Computed values

2H-MoS2 (P63/mmc) with a substitutional O_S density of 3.7×10²⁰ cm⁻³ (1% of the S sublattice), layered bulk, neutral dopants in a periodic supercell, undoped r2SCAN+rVV10 lattice parameters, without SOC by TASK on r2SCAN+rVV10 geometries (remark: not checked against measurements; other states lie between the host-like edges) → energy separation of filled and empty bands in the doped crystal at the calculated k-points 1.097 eV
NiGa (Pm-3m), cleavage on the (111) plane, cut between atomic planes 0.83 Å apart, with Ga outermost on one side and Ni on the other by r²SCAN → number of broken bonds per unit area 83.7 per nm², elastic stiffness C′_33 (x′_3 along the plane normal) 308 GPa
a-InZnO (In:Zn = 2:1), O atom (neighbours In at 2.10 Å (which has 5 O), In at 2.13 Å (5 O), In at 2.20 Å (5 O); 2.62 Å from the defect) at an O vacancy holding one H (charge +1; as H on metal; the missing O was bonded to 4 In; nearest metals In at 2.1 Å, In at 2.2 Å, In at 2.4 Å, In at 2.8 Å and Zn at 3.7 Å) by HSE06 on r2SCAN geometries (remark: such values missed their lab check; a learned potential made the glass; the structure isn't a minimum in HSE06) → ¹⁷O quadrupolar coupling constant C_Q 4.66 MHz, η (EFG) 0.43
Na-Sc co-doped wurtzite ZnO with 8.33% Na and 8.33% Sc on the cation sites, cell relaxed to zero stress, single Zn40Na4Sc4O48 SQS, all units switched together via the layered hexagonal phase by GGA-PBEsol (remark: the same calculation in r2SCAN+rVV10 missed its lab check; real films switch at far lower fields) → Ec,int from the path's maximum slope, forward direction 11.7 MV/cm, intrinsic coercive field from the maximum slope of the switching path, backward 8.8 MV/cm
α-quartz SiO2(10-10) surface with 7.6 vicinal silanols/nm², band of the symmetric C-H stretch of CH3 bonded to Si (3 modes per cell) at the reacting site after the step O-H* + SiMe3(NMe2) → O-SiMe3* + HNMe2, 1.3 nm² per periodic cell by r2SCAN+rVV10 (remark: such values missed their lab check in r2SCAN+rVV10; the product may have lower forms) → intensity-weighted average harmonic wavenumber 3022 cm^-1, 0→1 transition wavenumber (Morse oscillator estimate) 2897 cm^-1, harmonic wavenumber after deuteration (H → D) 2172 cm^-1
oxidative addition reaction CoCl2 + SiH2Cl2 → Co(SiH2Cl)Cl3 in the gas phase by ωB97X-D3(BJ) (remark: a species has a lower, rearranged form; a species is a high-lying sextet, not what would really form) → charge on the cobalt centre in the product by Hirshfeld partitioning 0.33 e
bare tetragonal SrTiO3(001), TiO2-ended, ordered monolayer of the sulfonic acid C4H10O3S (R-SO3H → RSO3* + H*, R = butyl, H* on a surface anion), 4.95 molecules per nm², 3 per cell by optB88-vdW on rev-vdW-DF2 geometries (remark: not checked against measurements) → ΔE_rxn per molecule (vs uncoated surface + gas, negative if favourable) -2.55 eV
4H-silicon carbide, Mo-for-Si substitution (Mo_Si), 4H, charge 0, S=1, k-site Si, nearly C_3v-symmetric by DD-PBE0 on HSE06 geometries → total carbon spin population 0.22 electrons, total molybdenum spin population 1.52 electrons, total silicon spin population 0.26 electrons
gas-phase dissociative ionization e⁻ + InCl2(SMe) → InCl2 + SMe⁺ (rearranged) + 2 e⁻ by ωB97M-V//ωB97X-D3(BJ) (remark: not checked against measurements) → 0 K thermochemical threshold energy 10.66 eV
amorphous In-Ga-Zn-O (In:Ga:Zn = 1:1:4), O atom (bonded to 1 In, 1 Ga and 1 Zn; 2.55 Å from the defect) at interstitial H (charge -1; as H on metal; nearest metals Zn at 1.8 Å, Ga at 1.8 Å, Zn at 2.2 Å, Zn at 2.5 Å and Zn at 2.7 Å) by r²SCAN (remark: such values missed their lab check; a learned potential made the glass; usually not the lowest form at this charge) → ¹⁷O quadrupolar coupling constant C_Q 5.04 MHz, η (EFG) 0.88
baddeleyite (zirconium dioxide), defect pair of a Ca-for-Zr substitution and a F interstitial defect (Ca_Zr–F_i), charge -3, atom: Ca with 7 O at 2.25 to 2.48 Å and 1 F at 2.47 Å, part of the defect by HSE06 ΔSCF on r2SCAN geometries (remark: such values missed their lab check, which had only other elements) → ΔEB(Ca 2p) relative to Ca_Zr (q = -2) 0.24 eV
bixbyite yttria, defect pair of a N-for-O substitution and a N-for-O substitution (N_O–N_O), spin-1 center in the +2 charge state, symmetry close to C2 by r2SCAN on HSE06 geometries (remark: such values missed their lab check; not corrected for spin contamination; values under 150 MHz may be the supercell's) → axial ZFS DSS from the spin-spin interaction alone 21288 MHz, spin-spin ZFS parameter abs(ESS) 88 MHz
the reaction TiCpCl3(g) + 7/2 SiH2I2(g) → TiSi2(s) + 3/2 SiCl2(g) + 5/2 C2H2(g) + 7/2 H2(g) + 7 I(g) by CCSD(T) with measured sublimation enthalpies and rev-vdW-DF2's formation energy of the solid → heat of reaction at 298 K (ΔH) 19.16 eV
oxygen vacancy in amorphous gallium–zinc oxide (Ga:Zn atomic ratio 1:5), averaged across sites by r²SCAN (remark: a learned potential made the glass; not checked against measurements; the RPA puts such levels lower in energy) → (2+/0) CTL below the CBM 0.04 eV, EC − ε(+2/0) after any downhill hop in each charge state -0.12 eV
the reaction N2H4* → NH2NH* + H* on Ru(0001) precovered with 9.8 CO per nm², 1.02 nm² cell by RPBE//rev-vdW-DF2 → ETS − EIS, with the adsorbed reactant as initial state 1.26 eV, reverse activation barrier from the separately adsorbed products 1.59 eV, ΔEa,app (covered − clean), with gas-phase reference states 0.31 eV
aqueous conversion of [Zr(C4H4O6)(OH)(H2O)4]⁺ (distorted pentagonal bipyramidal, singlet, ligand bound by 1 alcohol O and 1 carboxyl O, protonated at alcohol O and carboxyl O) to [Zr(C4H4O6)(OH)(H2O)3]⁺ (capped trigonal prismatic, singlet, ligand bound by 1 alcohol OH and 2 carboxyl O, protonated at alcohol O and coordinated alcohol O), balanced by liquid water; ligand, in any protonation state: L-tartrate by PBE0-D3(BJ)/SMD//B3LYP-D4 with no outer waters (remark: not checked against measurements) → standard Gibbs free energy change at 25 °C 8.7 kJ/mol
reaction Si2Cl6* → SiCl2SiCl3* + Cl* on Si-terminated IrSi(011) (axes b < a < c) precovered with 19.1 Ir per nm², slab cell with a surface area of 1.57 nm² by optB88-vdW//rev-vdW-DF2 (remark: the same calculation in rev-vdW-DF2 missed its lab check on clean surfaces' barriers; the surface itself rearranges; the saddle is mainly another motion than the bond's breaking; it binds differently on the clean surface) → ΔEa,app (covered − clean), with gas-phase reference states -0.78 eV
gaseous Mn(OH)(Me-amd)⁻, quintet, anion of: (N,N'-dimethylacetamidinato)(hydroxo)manganese by ωB97M-V//ωB97X-D3(BJ) (remark: spin-contaminated) → electronic energy of the septet state with respect to the quintet state 0.31 eV
cubic cobalt disilicide (#225), CaF2 prototype, tensile axis ∥ [211], all other σij = 0 by r²SCAN (remark: past the first instability in r2SCAN) → ε_trans (⊥ load, ⊥ [01-1]) at ε_axial = +17.5% -0.1 %, ε_trans (⊥ load, ⊥ [01-1]) at ε_axial = +20% -0.1 %, ε_trans (⊥ load, ⊥ [01-1]) at ε_axial = +22.5% -0.1 %, ε_trans (⊥ load, ⊥ [01-1]) at ε_axial = +25% 0.1 %, ε_trans (⊥ load, ⊥ [01-1]) at ε_axial = +26.2% 0.2 %, ε_trans (⊥ load, ⊥ [01-1]) at ε_axial = +27.5% 0.6 %
a-InGaO (In:Ga = 1:5), O atom (of a hydroxyl; neighbours Ga at 1.95 Å (which has 5 O), Ga at 2.18 Å (5 O); H at 0.965 Å; 0.97 Å from the defect) at interstitial H (charge -1; as a hydroxyl; nearest metals Ga at 2.6 Å, Ga at 2.7 Å, Ga at 2.8 Å, Ga at 2.9 Å and Ga at 3.0 Å) by r2SCAN ΔSCF (remark: a learned potential made the glass; metals trap two of the electrons, and in HSE06 such forms are almost never as stable as charge +1; includes a lasting rearrangement of the glass; without the cell's charged background, about 0.2 eV higher per unit of positive charge) → O 1s core-level shift (CLS) from the mean O binding energy in the pristine film 0.35 eV
gaseous W(OH)2Cl3 by ωB97M-V//ωB97X-D3(BJ) → spin multiplicity of the ground state 2
the gas-phase protolysis Pt(acac)2 + (CH3)2NNH2 → Pt(CH3N(CH3)NH)(acac) + Hacac, Hacac: acetylacetone (enol), acac: acetylacetonate by PBE0-D3(BJ)//ωB97X-D3(BJ) (remark: the same calculation in ωB97M-V missed its lab check on activation energies; part of the path wasn't followed, so the barrier may be higher) → enthalpy barrier at 298 K with respect to the free reactants on the singlet potential energy surface 83.6 kJ/mol
P at the Cu/rock-salt TaN coincidence interface (Cu(111) ∥ TaN(111), Ta-terminated), 1 solute per 0.72 nm², 13:9 surface unit cell match, twist angle 13.9°, TaN strain -2.3% and -2.3% by GGA-PBEsol (remark: the same calculation in r2SCAN missed its lab check; an idealized interface, with no sites tried inside the TaN; the partner has distorted; the conductor would break within itself first) → ΔW_sep per solute atom (Rice-Wang), solute on the Cu fracture surface, negative for embrittlement 0.25 eV
uncovered (111) face of In2O3 in its bixbyite form, O atom (bonded to H and C; donating an H bond to O) of intact adsorbed acetic acid, adsorbate coverage of 0.56 per nm² by r2SCAN ΔSCF on r2SCAN+rVV10 geometries (remark: not checked against measurements; at best metastable, as a reacted form is lower) → O 1s core-level shift (CLS) from the O with H and C as bonded neighbors in an isolated AcOH molecule -3.11 eV, initial-state O 1s core-level shift vs. O bonded to H and C in gas-phase AcOH -1.47 eV, final-state effect on the O 1s CLS relative to gaseous AcOH (O bonded to H and C) -1.64 eV